Simulation summary

ruthenium silicide (RuSi) (No. 221), Ag at the Si position | PBEsol on r2SCAN geometries (remark: not checked against measurements; may not be converged with the cell's size) | solution energy (against bulk Ag and bulk Si): 2.40 eV
intermetallic Mo<sub>3</sub>Al (No. 223), Na at the Mo position | RPBE on r2SCAN geometries (remark: not checked against measurements) | solution energy (against bulk Na and bulk Mo): 3.83 eV
an extra Pb atom in organosilicate glass (SiCOH) with CH2 as a quarter of its bridges, charge 0, mean over cells' lowest sites | r²SCAN (remark: not checked against measurements; the glass is a bond-switching model) | solution energy (against bulk Pb): 1.96 eV | solution energy (against a free Pb atom): -0.86 eV
tantalum aluminum carbide (Ta<sub>2</sub>AlC) (No. 194), boron trapped by the tantalum vacancy, B coordinated by 2 Al and 4 Ta, one Al displaced from its own site onto the Ta sublattice, vacancy formation energy included, B supplied by B<sub>2</sub>H<sub>6</sub> with H<sub>2</sub> released, removed Ta referenced to elemental Ta | RPBE on rescaled r2SCAN geometries (remark: not checked against measurements; a site further from the vacancy may bind it more) | solution energy (without zero-point energy): 4.26 eV | solution energy (with zero-point energy from r2SCAN): 3.89 eV